DFT results

formula	space group	case	functional	result
Hf1 N2 W1	P-6m2, hexagonal	(11-20)-oriented surface, 8.8 Å thick film	DFT-r2SCAN	density of states within about 0.2 eV of the Fermi energy 0.461 states/eV per atom
Pt1 Te1	R-3m, rhombohedral	2D sheet, 3-layer-thick film	PBE+D3(BJ)	density of states within about 0.2 eV of the Fermi energy 0.479 states/eV per atom
rock-salt ZrN	-	-	DFT-r2SCAN	density of states within about 0.2 eV of the Fermi energy 0.323 states/eV per atom; avg. Fermi velocity vF 10.51 10⁵ m/s
Ta	Im-3m	(110) surface, 16.3 Å film	DFT-PBEsol	density of states within about 0.2 eV of the Fermi energy 1.277 states/eV per atom
Ge2 W1	I4/mmm, tetragonal	(100)-oriented surface, 8.4 Å thick film	DFT-PBE	density of states within about 0.2 eV of the Fermi energy 0.530 states/eV per atom
Hf1 Zr1	P-6m2, hexagonal	-	WC	density of states within about 0.2 eV of the Fermi energy 0.911 states/eV per atom; avg. Fermi velocity vF 3.034 10⁵ m/s
Si1 Ti1	Cmmm, orthorhombic	(010)-oriented surface, 4.1 Å thick film	DFT-PBEsol	density of states within about 0.2 eV of the Fermi energy 0.549 states/eV per atom
La1 Ni2 P2	I4/mmm, tetragonal	-	DFT (LDA)	density of states within about 0.2 eV of the Fermi energy 0.351 states/eV per atom
Ti	P6/mmm	(11-20) surface, 11.4 Å film	DFT-PBE	density of states within about 0.2 eV of the Fermi energy 1.488 states/eV per atom
Mo	-	(110)-oriented surface, 11.0 Å thick film	DFT-PBE	density of states within about 0.2 eV of the Fermi energy 0.808 states/eV per atom
Au4 I1 N1	I-4m2, tetragonal	-	DFT-PBEsol	density of states within about 0.2 eV of the Fermi energy 0.179 states/eV per atom
Ag1 Co1 Cu3	Imm2, orthorhombic	(010)-oriented surface, 3.6 Å thick film	revPBE	density of states within about 0.2 eV of the Fermi energy 0.909 states/eV per atom; spin polarization around the Fermi energy -64.56 %; maximum local spin moment 1.853 μ_B